Relaxed structures from a DFT study of F on N's site next to Ge on Ga's site in GaN (P63mc)

They can include metastable forms and reference structures, such as a clean host or a free molecule. Learned potentials proposed many of the starting structures, and made any amorphous part.

A periodic cell (FGa77GeN77, charge +3), relaxed in HSE06:
156
Lattice="11.1469 -2.7582 5.178 -1.5924 -8.2745 10.356 6.3697 -5.5163 -10.356" pbc="T T T"
N 7.955 -6.425 -8.406
Ga 6.372 -7.352 -7.775
N 6.374 -7.354 -5.807
N 12.735 -7.355 -5.806
N 9.554 -7.34 -5.825
N 4.775 -4.597 -5.816
Ga 6.351 -9.19 -5.196
Ga 4.777 -6.428 -5.178
Ga 7.955 -6.429 -5.22
Ga 11.155 -6.431 -5.219
N 6.359 -9.187 -3.235
N 12.748 -9.187 -3.233
N 15.933 -9.187 -3.229
N 8.009 -6.463 -3.211
N 11.098 -6.465 -3.211
N 4.793 -6.437 -3.223
N 3.185 -3.681 -3.22
N 6.363 -3.686 -3.228
F 9.554 -8.998 -3.139
Ga 4.724 -10.121 -2.588
Ga 14.381 -10.12 -2.588
Ga 6.343 -7.366 -2.564
Ga 12.767 -7.365 -2.563
Ga 15.923 -7.349 -2.59
Ga 4.77 -4.597 -2.579
Ga 7.951 -4.533 -2.577
Ga 7.702 -10.262 -2.492
Ga 11.404 -10.261 -2.492
Ge 9.554 -7.123 -2.512
N 9.554 -7.344 -0.699
N 6.37 -12.867 -0.641
N 4.779 -10.111 -0.641
N 7.957 -10.114 -0.633
N 11.153 -10.112 -0.633
N 14.331 -10.11 -0.639
N 3.185 -7.358 -0.638
N 6.373 -7.358 -0.633
N 12.738 -7.355 -0.631
N 4.778 -4.597 -0.624
N 7.966 -4.597 -0.64
N 11.145 -4.598 -0.64
N 3.185 -1.839 -0.625
Ga 4.772 -11.952 0.001
Ga 7.96 -11.981 0.026
Ga 11.146 -11.98 0.025
Ga 14.327 -11.953 -0.005
Ga 6.344 -9.186 0.029
Ga 9.554 -9.217 -0.007
Ga 12.764 -9.182 0.031
Ga 4.764 -6.437 0
Ga 7.92 -6.41 0.024
Ga 11.189 -6.41 0.026
Ga 14.344 -6.429 0.008
Ga 3.182 -3.678 0.003
Ga 6.367 -3.668 -0.002
Ga 1.586 -0.92 -0.008
N 14.32 -11.945 1.945
N 9.555 -9.187 1.921
N 1.589 -6.449 1.946
N 7.967 -6.439 1.948
N 11.143 -6.442 1.95
N 9.565 -14.702 1.951
N 7.96 -11.951 1.962
N 4.771 -11.948 1.952
N 11.143 -11.947 1.959
N 3.183 -9.198 1.952
N 6.37 -9.196 1.96
N 12.743 -9.19 1.962
N 4.781 -6.448 1.95
N 3.184 -3.68 1.989
N 6.382 -3.675 1.951
N 9.558 -3.677 1.952
Ga 1.559 -4.618 2.537
Ga 4.81 -4.616 2.541
Ga 3.186 -1.804 2.529
Ga 6.36 -12.861 2.589
Ga 9.555 -12.865 2.593
Ga 12.734 -12.871 2.592
Ga 4.771 -10.114 2.593
Ga 7.963 -10.111 2.589
Ga 11.147 -10.109 2.59
Ga 14.333 -10.113 2.594
Ga 3.183 -7.364 2.583
Ga 6.373 -7.361 2.594
Ga 9.555 -7.358 2.595
Ga 12.743 -7.353 2.602
Ga 7.974 -4.595 2.591
Ga 11.143 -4.599 2.592
Ga 6.377 -1.835 2.584
N 14.33 -15.627 4.541
N 12.738 -12.872 4.541
N 1.592 -10.114 4.542
N 4.776 -10.114 4.544
N 7.966 -10.112 4.536
N 11.141 -10.113 4.536
N 3.184 -7.356 4.541
N 6.371 -7.355 4.543
N 9.552 -7.357 4.537
N 1.575 -4.606 4.538
N 4.793 -4.606 4.54
N 7.964 -4.598 4.542
N 11.145 -4.597 4.539
N 6.369 -12.873 4.55
N 9.552 -12.875 4.551
N 12.738 -7.354 4.553
Ga 3.183 -3.682 4.788
Ga 12.744 -14.705 5.174
Ga 14.326 -11.953 5.18
Ga 4.77 -11.949 5.172
Ga 7.962 -11.944 5.17
Ga 11.152 -11.948 5.169
Ga 3.185 -9.2 5.177
Ga 6.371 -9.2 5.168
Ga 9.555 -9.194 5.178
Ga 12.736 -9.2 5.168
Ga 1.591 -6.456 5.159
Ga 4.777 -6.456 5.16
Ga 7.964 -6.438 5.175
Ga 11.14 -6.434 5.171
Ga 6.387 -3.674 5.161
Ga 9.559 -3.674 5.171
N 12.72 -14.712 7.13
N 7.961 -11.955 7.128
N 11.148 -11.961 7.125
N 3.181 -9.192 7.132
N 6.367 -9.207 7.122
N 9.553 -9.197 7.129
N 1.597 -6.443 7.12
N 4.767 -6.442 7.121
N 7.955 -6.435 7.13
N 11.134 -6.431 7.128
Ga 12.744 -12.871 7.77
Ga 9.564 -12.81 7.779
Ga 1.594 -10.12 7.775
Ga 4.771 -10.112 7.765
Ga 7.964 -10.105 7.767
Ga 11.143 -10.115 7.763
Ga -0.029 -7.393 7.768
Ga 3.182 -7.372 7.783
Ga 6.391 -7.394 7.766
Ga 9.549 -7.361 7.763
N 4.78 -10.112 9.716
N 7.962 -10.113 9.717
N 11.145 -10.115 9.717
N 3.184 -7.352 9.724
N 6.365 -7.353 9.713
N 9.551 -7.355 9.718
Ga 11.155 -11.951 10.356
Ga 7.963 -11.942 10.365
Ga 3.19 -9.199 10.351
Ga 6.371 -9.197 10.357
Ga 9.551 -9.195 10.352
N 11.148 -11.966 12.306
N 6.37 -9.191 12.309
N 9.556 -9.193 12.307
Ga 7.958 -10.113 12.946

A periodic cell (FGa77GeN77, charge +1), relaxed in HSE06:
156
Lattice="11.1469 -2.7582 5.178 -1.5924 -8.2745 10.356 6.3697 -5.5163 -10.356" pbc="T T T"
N 7.967 -6.437 -8.406
Ga 6.385 -7.359 -7.762
N 6.365 -7.351 -5.819
N 9.549 -7.351 -5.815
N 12.737 -7.306 -5.782
N 4.766 -4.594 -5.839
Ga 6.377 -9.189 -5.183
Ga 9.558 -9.188 -5.178
Ga 4.774 -6.43 -5.184
Ga 7.957 -6.435 -5.18
Ga 11.124 -6.416 -5.165
N 6.372 -9.194 -3.229
N 9.555 -9.191 -3.225
N 12.738 -9.184 -3.224
N 15.927 -9.186 -3.24
N 4.771 -6.437 -3.232
N 7.953 -6.437 -3.23
N 11.125 -6.43 -3.219
N 3.183 -3.68 -3.23
N 6.36 -3.678 -3.234
Ga 4.78 -10.108 -2.611
Ga 7.967 -10.113 -2.593
Ga 11.144 -10.111 -2.589
Ga 14.318 -10.11 -2.583
Ga 6.364 -7.354 -2.597
Ga 9.541 -7.354 -2.587
Ga 12.705 -7.348 -2.578
Ga 15.892 -7.338 -2.611
Ga 4.773 -4.599 -2.591
Ga 7.948 -4.599 -2.6
N 4.77 -10.126 -0.652
N 6.445 -12.87 -0.63
N 7.967 -10.113 -0.637
N 11.149 -10.114 -0.635
N 14.332 -10.112 -0.639
N 3.186 -7.382 -0.637
N 6.364 -7.359 -0.642
N 9.551 -7.355 -0.635
N 12.734 -7.358 -0.631
N 4.78 -4.606 -0.637
N 7.951 -4.606 -0.646
N 11.154 -4.604 -0.64
N 3.198 -1.847 -0.637
Ga 14.335 -11.951 -0.001
Ga 4.95 -11.885 0.041
Ga 8.02 -11.948 0.006
Ga 11.163 -11.95 0.005
Ga 6.382 -9.184 -0.005
Ga 9.559 -9.192 0
Ga 12.738 -9.195 0.002
Ga 4.772 -6.444 -0.002
Ga 7.957 -6.442 -0.005
Ga 11.144 -6.441 0.001
Ga 14.325 -6.432 -0.004
Ga 3.192 -3.687 -0.001
Ga 6.366 -3.681 -0.002
Ga 9.552 -3.709 -0.044
Ga 1.614 -0.933 -0.001
N 4.769 -11.961 1.94
N 6.362 -9.201 1.946
N 9.555 -3.713 1.918
N 9.564 -14.71 1.959
N 7.964 -11.952 1.957
N 11.152 -11.96 1.961
N 14.326 -11.961 1.958
N 3.176 -9.198 1.955
N 9.552 -9.2 1.953
N 12.738 -9.204 1.953
N 1.594 -6.437 1.951
N 4.776 -6.436 1.951
N 7.959 -6.443 1.95
N 11.148 -6.447 1.952
N 3.188 -3.678 1.952
N 6.371 -3.67 1.958
Ga 6.38 -12.881 2.597
Ga 9.555 -12.871 2.598
Ga 12.738 -12.873 2.607
Ga 4.768 -10.104 2.595
Ga 7.96 -10.113 2.591
Ga 11.145 -10.116 2.592
Ga 14.33 -10.117 2.587
Ga 3.185 -7.353 2.588
Ga 6.365 -7.359 2.583
Ga 9.554 -7.362 2.587
Ga 12.744 -7.365 2.584
Ga 1.599 -4.6 2.591
Ga 4.777 -4.597 2.588
Ga 7.954 -4.605 2.566
Ga 11.158 -4.617 2.588
Ga 3.191 -1.842 2.59
Ga 6.37 -1.837 2.606
N 6.359 -12.869 4.54
N 9.534 -12.862 4.547
N 1.59 -10.106 4.549
N 4.772 -10.113 4.539
N 7.953 -10.109 4.543
N 11.14 -10.112 4.544
N 3.192 -7.35 4.539
N 6.366 -7.354 4.536
N 9.553 -7.358 4.542
N 12.761 -7.384 4.537
N 11.184 -4.667 4.548
N 1.599 -4.594 4.542
N 4.791 -4.582 4.542
N 7.962 -4.586 4.526
N 12.694 -12.891 4.574
Ge 12.829 -14.758 5.177
Ga 4.764 -11.953 5.171
Ga 14.315 -11.971 5.186
Ga 7.946 -11.944 5.181
Ga 11.115 -11.944 5.19
Ga 3.183 -9.188 5.179
Ga 6.363 -9.193 5.178
Ga 9.547 -9.197 5.179
Ga 12.745 -9.214 5.177
Ga 7.954 -6.453 5.171
Ga 11.175 -6.493 5.181
Ga 1.603 -6.433 5.176
Ga 4.779 -6.426 5.175
Ga 9.58 -3.871 5.218
Ga 6.371 -3.654 5.186
N 12.683 -14.678 7.138
N 7.951 -11.948 7.136
N 11.13 -11.939 7.136
N 3.184 -9.192 7.13
N 6.366 -9.19 7.133
N 9.548 -9.188 7.135
N 1.603 -6.435 7.129
N 4.782 -6.43 7.127
N 7.962 -6.425 7.121
N 11.152 -6.438 7.132
Ga 9.546 -12.868 7.766
Ga 12.716 -12.846 7.779
Ga 1.597 -10.117 7.765
Ga 4.773 -10.115 7.76
Ga 7.958 -10.11 7.765
Ga 11.146 -10.105 7.762
Ga 0.023 -7.357 7.766
Ga 3.196 -7.354 7.765
Ga 6.37 -7.349 7.76
Ga 9.554 -7.346 7.759
N 4.779 -10.119 9.716
N 7.967 -10.115 9.734
N 11.16 -10.113 9.713
N 3.216 -7.361 9.72
N 6.38 -7.352 9.715
N 9.559 -7.342 9.71
Ga 6.358 -9.187 10.326
Ga 9.582 -9.179 10.312
Ga 11.145 -11.949 10.36
Ga 3.193 -9.197 10.358
N 11.144 -11.952 12.317
N 6.375 -9.198 12.311
N 9.585 -9.182 12.274
Ga 7.99 -10.132 12.675
F 8.685 -10.538 14.526

A periodic cell (FGa77GeN77, charge +3), relaxed in DD-r2SCAN (18.4% exact exchange):
156
Lattice="11.0986 -2.7462 5.1569 -1.5855 -8.2385 10.3138 6.342 -5.4924 -10.3138" pbc="T T T"
N 7.921 -6.397 -8.371
Ga 6.344 -7.319 -7.743
N 6.346 -7.321 -5.784
N 9.513 -7.309 -5.799
N 12.68 -7.323 -5.783
N 4.754 -4.577 -5.792
Ga 6.323 -9.15 -5.175
Ga 4.755 -6.4 -5.157
Ga 7.92 -6.4 -5.198
Ga 11.107 -6.403 -5.197
N 6.334 -9.146 -3.222
N 12.69 -9.146 -3.22
N 15.863 -9.146 -3.216
N 4.772 -6.409 -3.211
N 7.974 -6.437 -3.199
N 11.05 -6.439 -3.198
N 3.171 -3.665 -3.207
N 6.335 -3.67 -3.215
F 9.512 -8.968 -3.13
Ga 4.706 -10.076 -2.577
Ga 14.317 -10.075 -2.578
Ga 6.315 -7.333 -2.554
Ga 12.712 -7.332 -2.553
Ga 15.854 -7.317 -2.58
Ga 4.749 -4.577 -2.567
Ga 7.916 -4.514 -2.566
Ga 7.677 -10.213 -2.485
Ga 11.347 -10.212 -2.485
Ge 9.513 -7.094 -2.503
N 9.513 -7.313 -0.697
N 6.343 -12.81 -0.638
N 4.759 -10.067 -0.639
N 7.924 -10.069 -0.632
N 11.104 -10.067 -0.632
N 14.269 -10.065 -0.637
N 3.172 -7.325 -0.635
N 6.346 -7.325 -0.631
N 12.683 -7.323 -0.629
N 4.757 -4.577 -0.622
N 7.931 -4.578 -0.638
N 11.097 -4.578 -0.637
N 3.172 -1.831 -0.622
Ga 4.752 -11.9 0.001
Ga 7.926 -11.928 0.026
Ga 11.098 -11.926 0.025
Ga 14.265 -11.9 -0.004
Ga 9.513 -9.177 -0.005
Ga 6.318 -9.146 0.029
Ga 12.708 -9.142 0.03
Ga 4.744 -6.408 0.001
Ga 7.886 -6.382 0.025
Ga 11.141 -6.383 0.027
Ga 14.281 -6.401 0.008
Ga 3.169 -3.662 0.005
Ga 6.34 -3.652 -0.001
Ga 1.58 -0.915 -0.006
N 9.523 -14.638 1.944
N 4.751 -11.896 1.944
N 14.259 -11.892 1.937
N 3.17 -9.157 1.944
N 9.514 -9.146 1.914
N 1.583 -6.42 1.939
N 4.761 -6.419 1.943
N 7.933 -6.411 1.941
N 11.095 -6.413 1.942
N 6.355 -3.659 1.944
N 9.517 -3.661 1.944
N 7.927 -11.898 1.954
N 11.096 -11.894 1.951
N 6.343 -9.156 1.952
N 12.688 -9.15 1.953
N 3.171 -3.664 1.981
Ga 1.554 -4.597 2.529
Ga 4.788 -4.595 2.533
Ga 3.172 -1.797 2.521
Ga 6.333 -12.804 2.579
Ga 9.514 -12.809 2.583
Ga 12.68 -12.815 2.582
Ga 4.752 -10.07 2.583
Ga 7.929 -10.066 2.58
Ga 11.099 -10.064 2.58
Ga 14.27 -10.069 2.584
Ga 3.17 -7.331 2.573
Ga 6.346 -7.329 2.584
Ga 9.514 -7.325 2.586
Ga 12.687 -7.321 2.593
Ga 7.94 -4.575 2.581
Ga 11.095 -4.579 2.582
Ga 6.35 -1.827 2.574
N 14.268 -15.559 4.522
N 6.342 -12.817 4.532
N 9.512 -12.819 4.533
N 12.684 -12.815 4.522
N 1.585 -10.07 4.523
N 4.756 -10.07 4.525
N 7.932 -10.068 4.518
N 11.094 -10.069 4.518
N 3.171 -7.324 4.523
N 6.344 -7.323 4.524
N 9.511 -7.325 4.52
N 12.683 -7.322 4.535
N 1.569 -4.586 4.522
N 4.772 -4.585 4.524
N 7.93 -4.578 4.523
N 11.098 -4.577 4.521
Ga 3.17 -3.666 4.781
Ga 7.928 -11.892 5.15
Ga 11.104 -11.896 5.149
Ga 6.343 -9.159 5.148
Ga 12.681 -9.16 5.148
Ga 1.584 -6.428 5.139
Ga 4.756 -6.428 5.14
Ga 6.36 -3.657 5.141
Ga 12.69 -14.641 5.153
Ga 4.749 -11.896 5.151
Ga 14.265 -11.901 5.159
Ga 3.171 -9.159 5.156
Ga 9.514 -9.153 5.158
Ga 7.93 -6.41 5.154
Ga 11.092 -6.405 5.151
Ga 9.518 -3.658 5.151
N 12.666 -14.648 7.1
N 7.927 -11.903 7.099
N 11.1 -11.909 7.096
N 3.168 -9.153 7.103
N 6.339 -9.166 7.093
N 9.512 -9.156 7.101
N 1.592 -6.414 7.091
N 4.745 -6.413 7.092
N 7.92 -6.407 7.101
N 11.087 -6.403 7.1
Ga 9.523 -12.754 7.747
Ga 12.69 -12.815 7.738
Ga 1.587 -10.076 7.744
Ga 4.751 -10.068 7.734
Ga 7.929 -10.061 7.736
Ga 11.096 -10.071 7.732
Ga -0.027 -7.359 7.736
Ga 6.363 -7.36 7.734
Ga 9.508 -7.328 7.732
Ga 3.168 -7.34 7.751
N 4.76 -10.068 9.676
N 7.927 -10.069 9.677
N 11.096 -10.071 9.678
N 3.171 -7.319 9.684
N 6.337 -7.32 9.674
N 9.51 -7.322 9.678
Ga 7.929 -11.89 10.323
Ga 11.107 -11.899 10.315
Ga 3.177 -9.158 10.31
Ga 6.344 -9.156 10.316
Ga 9.51 -9.155 10.31
N 11.1 -11.913 12.256
N 6.343 -9.15 12.258
N 9.516 -9.152 12.256
Ga 7.924 -10.069 12.893

A periodic cell (FGa77GeN77, charge +1), relaxed in DD-r2SCAN (18.4% exact exchange):
156
Lattice="11.0986 -2.7462 5.1569 -1.5855 -8.2385 10.3138 6.342 -5.4924 -10.3138" pbc="T T T"
N 7.932 -6.408 -8.371
Ga 6.357 -7.326 -7.729
N 6.338 -7.318 -5.794
N 9.508 -7.318 -5.79
N 12.681 -7.273 -5.756
N 4.745 -4.573 -5.813
Ga 6.349 -9.149 -5.16
Ga 9.517 -9.148 -5.154
Ga 4.753 -6.401 -5.161
Ga 7.922 -6.406 -5.157
Ga 11.075 -6.387 -5.141
N 6.344 -9.153 -3.214
N 9.514 -9.151 -3.211
N 12.683 -9.143 -3.21
N 15.858 -9.143 -3.227
N 4.75 -6.409 -3.217
N 7.918 -6.408 -3.215
N 11.076 -6.401 -3.204
N 3.169 -3.663 -3.215
N 6.332 -3.661 -3.219
Ga 4.759 -10.063 -2.599
Ga 7.932 -10.068 -2.58
Ga 11.096 -10.066 -2.576
Ga 14.257 -10.065 -2.572
Ga 6.336 -7.321 -2.584
Ga 9.499 -7.322 -2.574
Ga 12.649 -7.316 -2.565
Ga 15.822 -7.305 -2.598
Ga 4.752 -4.579 -2.578
Ga 7.914 -4.579 -2.586
N 6.419 -12.815 -0.625
N 4.748 -10.084 -0.648
N 7.932 -10.069 -0.633
N 11.101 -10.07 -0.631
N 14.27 -10.068 -0.635
N 3.172 -7.35 -0.633
N 6.336 -7.328 -0.638
N 9.509 -7.323 -0.631
N 12.679 -7.325 -0.627
N 4.76 -4.586 -0.633
N 7.916 -4.586 -0.641
N 11.105 -4.583 -0.635
N 3.185 -1.839 -0.633
Ga 7.986 -11.896 0.008
Ga 11.115 -11.897 0.007
Ga 14.273 -11.898 0.001
Ga 4.925 -11.837 0.039
Ga 9.517 -9.151 0.002
Ga 12.683 -9.154 0.004
Ga 6.353 -9.145 -0.004
Ga 4.751 -6.416 0
Ga 7.922 -6.414 -0.003
Ga 11.095 -6.413 0.003
Ga 14.263 -6.404 -0.002
Ga 3.178 -3.671 0.001
Ga 6.339 -3.664 0
Ga 9.511 -3.692 -0.041
Ga 1.608 -0.929 0
N 4.747 -11.909 1.931
N 3.162 -9.158 1.948
N 6.334 -9.161 1.939
N 9.511 -9.159 1.946
N 12.683 -9.163 1.946
N 1.587 -6.409 1.944
N 4.756 -6.407 1.944
N 7.924 -6.415 1.944
N 11.099 -6.419 1.946
N 3.174 -3.662 1.946
N 9.514 -3.697 1.913
N 9.522 -14.646 1.953
N 7.929 -11.9 1.951
N 11.104 -11.908 1.955
N 14.264 -11.909 1.951
N 6.343 -3.653 1.952
Ga 6.351 -12.825 2.587
Ga 9.513 -12.815 2.589
Ga 12.682 -12.816 2.599
Ga 4.747 -10.061 2.585
Ga 7.925 -10.069 2.583
Ga 11.097 -10.072 2.584
Ga 14.268 -10.073 2.579
Ga 3.171 -7.321 2.58
Ga 6.337 -7.327 2.575
Ga 9.513 -7.33 2.578
Ga 12.689 -7.333 2.576
Ga 1.592 -4.579 2.582
Ga 4.756 -4.577 2.579
Ga 7.919 -4.585 2.558
Ga 11.11 -4.597 2.579
Ga 3.177 -1.833 2.581
Ga 6.342 -1.829 2.598
N 6.331 -12.812 4.523
N 9.492 -12.805 4.531
N 1.583 -10.061 4.532
N 4.752 -10.069 4.521
N 7.918 -10.064 4.526
N 11.091 -10.068 4.527
N 12.706 -7.351 4.52
N 3.179 -7.318 4.522
N 6.339 -7.321 4.519
N 9.512 -7.326 4.525
N 1.592 -4.574 4.525
N 4.77 -4.561 4.525
N 7.929 -4.563 4.509
N 11.137 -4.647 4.531
N 12.638 -12.835 4.558
Ge 12.773 -14.694 5.16
Ga 4.744 -11.9 5.152
Ga 7.91 -11.891 5.162
Ga 11.066 -11.892 5.172
Ga 14.252 -11.919 5.167
Ga 6.336 -9.152 5.159
Ga 9.505 -9.156 5.16
Ga 12.689 -9.174 5.158
Ga 3.169 -9.147 5.16
Ga 11.126 -6.464 5.162
Ga 1.596 -6.404 5.157
Ga 4.759 -6.397 5.156
Ga 7.92 -6.423 5.151
Ga 9.541 -3.848 5.196
Ga 6.343 -3.637 5.166
N 12.626 -14.613 7.111
N 7.916 -11.896 7.109
N 11.081 -11.886 7.109
N 3.171 -9.151 7.103
N 6.339 -9.149 7.105
N 9.507 -9.147 7.107
N 1.597 -6.406 7.101
N 4.761 -6.401 7.099
N 7.928 -6.395 7.093
N 11.103 -6.41 7.105
Ga 9.504 -12.811 7.737
Ga 1.591 -10.073 7.735
Ga 4.752 -10.071 7.731
Ga 7.923 -10.065 7.736
Ga 11.097 -10.06 7.733
Ga 0.024 -7.324 7.737
Ga 3.182 -7.322 7.736
Ga 6.343 -7.316 7.731
Ga 9.512 -7.314 7.73
Ga 12.661 -12.789 7.75
N 4.759 -10.074 9.679
N 7.933 -10.071 9.696
N 11.112 -10.069 9.676
N 3.203 -7.328 9.682
N 6.352 -7.32 9.678
N 9.517 -7.309 9.673
Ga 11.096 -11.896 10.32
Ga 3.179 -9.157 10.318
Ga 6.332 -9.147 10.288
Ga 9.54 -9.138 10.273
N 9.543 -9.142 12.227
N 11.096 -11.9 12.269
N 6.349 -9.158 12.264
Ga 7.957 -10.088 12.631
F 8.657 -10.496 14.464

A periodic cell (FGa77GeN77, charge +3), relaxed in r2SCAN:
156
Lattice="11.1433 -2.7573 5.1844 -1.5919 -8.2718 10.3687 6.3676 -5.5145 -10.3687" pbc="T T T"
N 7.953 -6.423 -8.417
Ga 6.37 -7.349 -7.783
N 6.371 -7.351 -5.816
N 12.732 -7.352 -5.814
N 9.551 -7.338 -5.831
N 4.774 -4.595 -5.824
Ga 6.349 -9.187 -5.201
Ga 4.775 -6.426 -5.183
Ga 7.952 -6.426 -5.225
Ga 11.152 -6.428 -5.225
N 6.359 -9.183 -3.24
N 12.742 -9.183 -3.239
N 15.926 -9.184 -3.234
F 9.551 -9.02 -3.158
N 8.003 -6.461 -3.218
N 11.099 -6.462 -3.218
N 4.791 -6.435 -3.229
N 3.184 -3.679 -3.226
N 6.361 -3.684 -3.233
Ga 4.726 -10.118 -2.589
Ga 14.375 -10.117 -2.59
Ga 6.34 -7.363 -2.566
Ga 12.764 -7.362 -2.565
Ga 15.918 -7.347 -2.592
Ga 4.769 -4.595 -2.581
Ga 7.948 -4.53 -2.578
Ga 7.711 -10.253 -2.499
Ga 11.39 -10.252 -2.499
Ge 9.551 -7.118 -2.515
N 9.552 -7.342 -0.698
N 6.368 -12.863 -0.642
N 4.778 -10.108 -0.642
N 7.955 -10.11 -0.635
N 11.15 -10.109 -0.635
N 14.327 -10.106 -0.64
N 3.184 -7.355 -0.639
N 6.37 -7.354 -0.634
N 12.735 -7.353 -0.632
N 4.776 -4.595 -0.627
N 7.963 -4.594 -0.641
N 11.142 -4.595 -0.641
N 3.184 -1.838 -0.627
Ga 7.958 -11.977 0.026
Ga 11.143 -11.975 0.025
Ga 4.771 -11.948 0.003
Ga 14.324 -11.949 -0.003
Ga 6.343 -9.183 0.03
Ga 9.551 -9.215 -0.006
Ga 12.759 -9.179 0.031
Ga 4.762 -6.433 0.002
Ga 7.916 -6.407 0.026
Ga 11.187 -6.408 0.027
Ga 14.34 -6.426 0.01
Ga 3.181 -3.677 0.003
Ga 6.364 -3.666 0.001
Ga 1.586 -0.92 -0.005
N 14.317 -11.941 1.947
N 9.552 -9.183 1.923
N 1.589 -6.446 1.948
N 9.561 -14.697 1.953
N 4.77 -11.944 1.954
N 7.958 -11.946 1.963
N 11.14 -11.943 1.96
N 3.182 -9.194 1.953
N 6.368 -9.193 1.961
N 12.739 -9.187 1.962
N 4.779 -6.445 1.953
N 7.965 -6.436 1.95
N 11.14 -6.439 1.951
N 3.184 -3.679 1.986
N 6.379 -3.674 1.954
N 9.555 -3.675 1.954
Ga 1.562 -4.614 2.544
Ga 4.805 -4.613 2.548
Ga 3.185 -1.807 2.536
Ga 6.358 -12.857 2.593
Ga 9.552 -12.861 2.597
Ga 12.731 -12.867 2.597
Ga 4.771 -10.11 2.598
Ga 7.961 -10.107 2.593
Ga 11.144 -10.105 2.594
Ga 14.328 -10.11 2.599
Ga 3.183 -7.361 2.588
Ga 6.371 -7.358 2.598
Ga 9.552 -7.355 2.599
Ga 12.739 -7.35 2.606
Ga 7.971 -4.593 2.595
Ga 11.14 -4.597 2.597
Ga 6.375 -1.834 2.588
N 14.326 -15.622 4.546
N 12.735 -12.867 4.546
N 1.592 -10.111 4.547
N 4.776 -10.11 4.548
N 7.964 -10.108 4.54
N 11.138 -10.109 4.54
N 3.183 -7.354 4.546
N 6.369 -7.352 4.547
N 9.55 -7.354 4.542
N 1.575 -4.605 4.545
N 4.792 -4.604 4.547
N 7.961 -4.597 4.546
N 11.142 -4.595 4.544
N 6.368 -12.868 4.555
N 9.55 -12.87 4.556
N 12.734 -7.351 4.556
Ga 3.183 -3.681 4.82
Ga 12.741 -14.7 5.182
Ga 4.769 -11.944 5.179
Ga 7.96 -11.939 5.178
Ga 11.149 -11.944 5.177
Ga 14.322 -11.948 5.188
Ga 3.184 -9.196 5.185
Ga 6.369 -9.196 5.176
Ga 9.552 -9.19 5.185
Ga 12.732 -9.197 5.176
Ga 1.591 -6.454 5.168
Ga 4.776 -6.454 5.168
Ga 7.962 -6.436 5.182
Ga 11.137 -6.431 5.179
Ga 6.386 -3.672 5.169
Ga 9.556 -3.673 5.179
N 12.717 -14.707 7.137
N 11.145 -11.956 7.132
N 7.959 -11.95 7.135
N 3.181 -9.19 7.14
N 6.364 -9.202 7.13
N 9.551 -9.193 7.137
N 1.599 -6.441 7.128
N 4.765 -6.441 7.128
N 7.953 -6.433 7.138
N 11.132 -6.429 7.136
Ga 12.741 -12.866 7.781
Ga 9.561 -12.803 7.791
Ga 1.593 -10.116 7.786
Ga 4.77 -10.108 7.777
Ga 7.962 -10.1 7.778
Ga 11.14 -10.11 7.774
Ga -0.027 -7.388 7.779
Ga 3.181 -7.37 7.794
Ga 6.389 -7.389 7.777
Ga 9.547 -7.358 7.774
N 4.779 -10.108 9.727
N 7.96 -10.109 9.728
N 11.141 -10.111 9.728
N 6.364 -7.351 9.725
N 9.549 -7.352 9.729
N 3.183 -7.35 9.735
Ga 7.961 -11.937 10.38
Ga 11.153 -11.946 10.371
Ga 3.189 -9.196 10.366
Ga 6.37 -9.193 10.372
Ga 9.549 -9.192 10.366
N 11.145 -11.96 12.32
N 6.369 -9.187 12.323
N 9.554 -9.19 12.321
Ga 7.956 -10.109 12.963
